Computed values

HISS gives V_O with added H near the a-HfO<sub>2</sub>/a-Al<sub>2</sub>O<sub>3</sub> interface (a-HfO<sub>2</sub> side of interface 1, d = 1.9 Å) (remark: one site in one model; the defect moves or rebonds away from this site; a lower structure may be missing; the passivant doesn't stay bonded at the defect; a nearby site is lower; a lower state of another sort isn't counted; includes a wider rearrangement of the stack; not checked against measurements) an energy change on passivation, atoms exchanged with H<sub>2</sub> molecules, Fermi level at midgap of amorphous HfO<sub>2</sub> (negative if exothermic) of 0.96 eV.
r²SCAN ΔSCF on r²SCAN+rVV10 geometries gives a surface O atom (bonded to Zn, and to In of the adsorbate; 0.7 Å above the adsorbate-free surface's top heavy atom) beside the adsorbed product of the step O-H* + In(NMe2)3 → O-In(NMe2)2* + HNMe2 on hydroxylated wurtzite ZnO(0001), with 5.6 bridging OH per nm² (coverage 0.92 per nm²) (remark: its lab check passed, but had no case like this; the slab has an unscreened polarization field; the slab's own field lowers the top's lines by roughly 0.2 eV against the substrate's; the product may have lower forms) an O 1s BE (vs. E<sub>vac</sub> of the adsorbate-free surface, one-point calibration to experiment) of 531.59 eV, an E<sub>B</sub>(O 1s) − E<sub>B</sub>(substrate O 1s) of -1.69 eV and an O 1s initial-state shift vs. the substrate line of -1.62 eV.
r²SCAN+rVV10//rev-vdW-DF2 predicts that the sublimation 1/2 Cr2(C11H19N2)4(s) → CrC22H38N4(g) (C11H19N2 has SMILES CC(C)(C)c1cc(C(C)(C)C)[n-]n1) (molecular crystal, space group P2/c, Z = 4 in the primitive cell) (remark: the same calculation in rev-vdW-DF2 missed its lab check on differences between like compounds; the crystal's bond lengths may be wrong, to judge by measurements) has a static energy of sublimation ΔE<sub>sub</sub>, phonons and molecular vibrations excluded of 228.1 kJ/mol and a subl. enthalpy (298 K, ΔE<sub>static</sub> − 2RT approximation) of 223.1 kJ/mol.
binary-encounter-Bethe (BEB) theory on Hartree-Fock orbitals with an ωB97M-V threshold gives gaseous InEt3 (name: triethylindium) (remark: this method missed its lab check) a maximum total electron-impact ionization cross section of 21.6 Å².
r²SCAN ΔSCF on r²SCAN+rVV10 geometries gives a surface Si atom (bonded to 3 N, and to F of the adsorbate; 0.2 Å below the adsorbate-free surface's top heavy atom) beside the adsorbed product of the step WF5* → WF4* + F* (earlier: WF6 dissociates at its bond to F) on pristine (0001) facet of β-phase Si<sub>3</sub>N<sub>4</sub> (surface coverage 0.67 nm⁻²) (remark: its lab check passed, but had no case like this; the surface is metastable, as it has a lower form; the product may have lower forms) a Si 2p3/2 BE (vs. E<sub>vac</sub> of the adsorbate-free surface, one-point calibration to experiment) of 106.64 eV, an E<sub>B</sub>(Si 2p3/2) − E<sub>B</sub>(substrate Si 2p3/2) of -0.17 eV, a Si 2p3/2 initial-state shift vs. the substrate line of -0.51 eV and a final-state contribution to the Si 2p3/2 core-level shift relative to the substrate peak of 0.34 eV.
PBEsol on rescaled r²SCAN geometries predicts that the P<sub>i</sub> defect in Pd (Fm-3m, no. 225) (lowest-energy site, P coordinated by 6 Pd, P from PH<sub>3</sub> with H<sub>2</sub> released) (remark: not checked against measurements; run without spin, though r2SCAN would give the crystal moments) has an E<sub>sol</sub> (no ZPE) of -1.13 eV and an energy of dissolution (r2SCAN ZPVE included) of -1.28 eV.
B3LYP-D4/C-PCM predicts that the second intermediate in the aqueous cleavage of the Ti-N bond of Ti(NH2)3-NHTi(NH2)3 (a cluster model of a nitrogen-rich nitride of Ti) by HO2⁻ (keeping its O-O bond) (3 further explicit waters, etchant at 1 mol/L, a path on which the metal first binds the new group; at this point: with the bond whole and a new group other than water on the metal) has a Ti–N distance to the leaving group of 2.161 Å.
rev-vdW-DF2//r²SCAN+rVV10 predicts that the reaction C (second layer) + Si (top layer) → C (top layer) + Si (second layer) (direct exchange between the top two layers; the two bonded atoms swap places directly, with no adatom or vacancy to help) on clean Si(001)-(2×1) under +3.0% biaxial strain (slab model with a 2.51 nm² lateral cell) (remark: not checked against measurements; a bare dimer is flat rather than buckled in some state; on this stretched face a flat dimer may be lower; the reference surface relaxed to a lower form; the surface rearranged as it relaxed) has an energy of the products relative to the reactants of -0.49 eV.